Simulation summary

Compound & Symmetry & Functional & Fe 3d PDOS at E$_F$ (states/eV/Fe atom) & Ir 5d PDOS at E$_F$ (states/eV/Ir atom) \\
\hline
Fe$_3$Ir & Fm$\bar{3}$m, #225 & r2SCAN & 0.24 & 0.20 \\